Computed values

DFT (PBEsol) predicts that tetragonal Pb₄HgSe₂Te₃ (I4mm) has a volume of 30.2 Å³/atom.
DFT (LDA) gives orthorhombic CSe (Pnma) (under an applied pressure of 1 GPa) an electron effective mass of 1.09 m_e.
rSCAN predicts that hexagonal Co₃Ni (P-6m2) (+1% (0001) biaxial strain, out-of-plane dimension fixed) has a density of states within about 0.2 eV of the Fermi level of 0.782 states/eV per atom, a mean Fermi velocity of 3.640 10⁵ m/s, a spin polarisation near the Fermi level of -67.29 %, a largest spin moment on one atom of 1.826 μB, an energy relative to the unstrained cell of 3.522 meV/atom and a mean in-plane stress, positive in tension of 5.194 GPa.
PBEsol+SOC gives UCo2Ge2 (I4/mmm) (+2.4% biaxial strain in the (001) plane) (remark: doubtful: the cells may be in different spin or electronic states, so their differences needn't come from the stated change) a magnetic moment of 0.08 μB/atom.
PET-OMat-S (machine-learned potential) gives monoclinic CrAu₅ (C2/m) a shear modulus (Hill average) of 24.89 GPa, a Young's modulus (Hill average) of 65.99 GPa, a Poisson's ratio (Hill average) of 0.326, a longitudinal speed of sound in a polycrystal of 2.416 km/s, a transverse speed of sound in a polycrystal of 1.229 km/s and an elastic Debye temperature of 158.2 K.
DFT (r2SCAN) predicts that CsAgCdSe2 (I-4m2) has a reflectance at 589 nm of 20.98 %, a refractive index at 589 nm of 2.668, an extinction coefficient at 589 nm of 0.225, a refractive index at 193 nm of 2.120 and an extinction coefficient at 193 nm of 2.011.
HSE06+D3 gives orthorhombic CuC₂N₃ (Cmcm) (-2% [001] uniaxial strain) a volume of 14.4 Å³/atom.
SOGGA predicts that monoclinic Ti₄ReSe₈ (C2/m) has a density of states within about 0.4 eV of the Fermi level of 0.621 states/eV per atom.